DFT results

formula  symmetry  functional  theoretical E_g [eV]
BiNa₂KF₆  Pmn2₁, #31  r2SCAN+rVV10  5.71
AlLiRb₂F₆  R3̄m, #166  HSE06 hybrid DFT  9.81
TaBO₄  Pmmn, #59  HSE06 hybrid DFT  4.71
FeSbAs  Pmn2₁, #31  HSE06 hybrid DFT  0.00